F-43m InSb containing 9.0×10²⁰ cm⁻³ of N_Sb defects (6.25% of Sb sites) (non-SOC calculation, ordered array of charge-neutral dopants, undoped r2SCAN+rVV10 cell parameters) was studied in TASK on r2SCAN geometries (remark: the same calculation in HSE06 missed its lab check; the doped cell's gap is inverted; the doped cell is a semimetal), where its calculated change in Eg with doping (host-like valence edge to host-like conduction edge) equals -0.756 eV.
Within DFT-r2SCAN, an In atom (bonded to 5 O; 3.34 Å from the defect) at an O vacancy holding one H (charge +1; as H on metal; the missing O was bonded to 3 In and 1 Ga; nearest metals In at 2.5 Å, In at 2.5 Å, In at 2.7 Å, Ga at 2.7 Å and In at 3.0 Å) in amorphous In-Ga-O with In:Ga = 1:1 (remark: such values missed their lab check, which had only other elements; a learned potential made the glass; includes a lasting rearrangement of the glass) is found to have a QCC C_Q for In-115 of 297 MHz and an electric field gradient asymmetry parameter of 0.78.
S migration by the interstitial mechanism in Ti [P63/mmc] (in the fastest direction, within the (001) plane, under 1 bar each of H2S and H2, as if the solution stayed dilute and no compound formed) was studied in RPBE + harmonic transition-state theory on rescaled r2SCAN geometries and vibrations (remark: not checked against measurements; beyond the dilute limit, so only a formal value), where its log₁₀ of the permeability Φ (atoms m⁻¹ s⁻¹) at 100 °C equals 23.1, its log₁₀ of the permeability Φ (atoms m⁻¹ s⁻¹) at 400 °C equals 21.8 and its log₁₀ of the permeability Φ (atoms m⁻¹ s⁻¹) at 800 °C equals 21.2.
A C atom (in C3H3N2; bonded to H, C and N; one of 2 alike) of reacted imidazole (split into C3H3N2 (on Mo) and H (on Mo)) on p(2×1)-O/Mo(110) (0.5 ML, threefold hollow) (surface coverage 0.89 nm⁻²) was studied in r2SCAN ΔSCF on r2SCAN+rVV10 geometries (remark: not checked against measurements; other products may be lower), where its core-level C 1s binding-energy shift (relative to C bonded to H, C and N in gaseous imidazole, a mean over 2 such atoms, after adding the adsorbate-free surface's work function) equals -0.81 eV, its initial-state part of the C 1s shift (relative to C bonded to H, C and N in gaseous imidazole, a mean over 2 such atoms, after adding the adsorbate-free surface's work function) equals 1.66 eV and its final-state (screening) part of the C 1s shift (relative to C bonded to H, C and N in gaseous imidazole, a mean over 2 such atoms, after adding the adsorbate-free surface's work function) equals -2.47 eV.
Within DFT-r2SCAN, an O atom (bonded to 2 In and 2 Zn; 2.84 Å from the defect) at interstitial H (charge -1; as H on metal; nearest metals In at 1.8 Å, Zn at 1.9 Å, Zn at 2.5 Å, Zn at 3.0 Å and Zn at 3.0 Å) in amorphous 1:3:6 indium-gallium-zinc oxide (remark: not checked against measurements; a learned potential made the glass; usually not the lowest form at this charge; without the cell's charged background, about 0.2 eV higher per unit of positive charge; with the core hole its sign may differ) is found to have an initial-state chemical shift of the O 1s binding energy from its mean in the defect-free film of -0.41 eV and an initial-state O 1s core-level binding energy shift relative to the same atom in the defect-free structure of -0.33 eV.
Within r2SCAN ΔSCF on r2SCAN+rVV10 geometries, an N atom (in C6H18HfN3; bonded to 2 C and Hf; one of 3 alike) of the adsorbed product of the step N-H* + Hf(NMe2)4 → N-Hf(NMe2)3* + HNMe2 on GaN(10-10), with one NH2 on each top Ga and one H on each top N (coverage 1.01 per nm²) (remark: not checked against measurements; the product may have lower forms) is found to have a N 1s binding energy minus that of N bonded to 2 C and one Hf in Hf(NMe2)4 gas of -1.53 eV, a N 1s core-level shift in the initial-state approximation, referenced to N bonded to 2 C and Hf in gas-phase Hf[N(CH3)2]4 of -0.52 eV and a screening component of ΔEB(N 1s) vs. N bound to 2 C and Hf in TDMAH vapor of -1.01 eV.
polar orthorhombic (Pca21) HfO2 with La on 3.12% of the cation sites and H on 1.56% of the anion sites (stress-free, Hf31LaO63H SQS supercell, one configuration) was studied in r2SCAN+rVV10, where its cell volume divided by the number of cation sites equals 33.41 Å^3 and its mean polar displacement of the anions from their fluorite sites equals 0.283 Å.
Within r2SCAN+rVV10//rev-vdW-DF2, the reaction Ru(acac)3* → Ru(CH3C(O)CC(CH3)O)(acac)2* + H* on Al-terminated RuAl(100) precovered with 14.9 Al per nm² (1.61 nm² cell, acac: acetylacetonate) (remark: the same calculation in rev-vdW-DF2 missed its lab check on clean surfaces' barriers; the barrier may be far too high, as the path may not begin at the reactant's lowest pose; the layer is metastable; the barrier may be too low, as DFT didn't follow the whole path) is found to have an Ea from the adsorbed reactant of 1.60 eV and a saddle-point energy with respect to the gaseous reactant of -2.49 eV.